Simulation summary

Calculations on Tc on Ga's site in wurtzite GaN in P63mc (charge +1, spin 1/2, about Cs symmetry, nucleus: Ga with 4 N at 1.94 to 1.97 Å, 3.28 Å from the atom with the most spin, mean of 2 alike) with DD-PBE0 on HSE06 geometries (remark: the isotropic part lacks core polarization) yield an A_iso(⁶⁹Ga) of 6.50 MHz and a Ga-69 dipolar hyperfine constant A_dip (A∥ = A_iso + 2A_dip) of 1.57 MHz.